Calculated properties

Crystal	Space group	Case	Theory	Remark	Result
3C-carborundum	F-43m	C-site O adjacent to a vacant Si site, 3C polytype, charge -1, spin 1/2, about Cs symmetry, nucleus: C with 4 Si at 1.88 to 1.91 Å, 2.93 Å from the atom with the most spin	HSE06	-	isotropic HFCC for ¹³C 15.7 MHz; b(¹³C) (where A∥ = a + 2b) 3.40 MHz; Voronoi atomic spin population ρ 0.031 electrons; s-projected spin magnetization within the atom's PAW sphere 0.003 electrons; spin-up minus spin-down p occupation in the atom's PAW sphere 0.017 electrons
C	Fd-3m	Cu on C's site, charge +1, spin 1, about C3v symmetry, nucleus: C with 4 C at 1.54 to 1.56 Å, 2.95 Å from the atom with the most spin, mean of 3 alike	DD-PBE0 on HSE06 geometries	-	isotropic HFCC for ¹³C 3.38 MHz; b(¹³C) (where A∥ = a + 2b) -0.49 MHz; Voronoi atomic spin population ρ 0.011 electrons
diamond cubic elemental silicon	-	substitutional C atom adjacent to interstitial Co, charge 0, spin 1/2, about C2v symmetry, nucleus: C with 4 Si at 1.97 to 1.99 Å, part of the defect, 3.12 Å from the atom with the most spin	r2SCAN on HSE06 geometries	in a test radical the isotropic part was over 25% off the all-electron value	isotropic HFCC for ¹³C -48.3 MHz; b(¹³C) (where A∥ = a + 2b) 0.46 MHz
β-Si3N4	P63/m	C on Si's site next to C on Si's site, charge -1, spin 1/2, about C1 symmetry, nucleus: C with 3 N at 1.29 to 1.47 Å, part of the defect, 3.67 Å from the atom with the most spin	HSE06	this charge is never the stable one	isotropic HFCC for ¹³C 3.98 MHz; b(¹³C) (where A∥ = a + 2b) 3.26 MHz; Voronoi atomic spin population ρ 0.027 electrons; s-projected spin magnetization within the atom's PAW sphere 0.001 electrons; spin-up minus spin-down p occupation in the atom's PAW sphere 0.018 electrons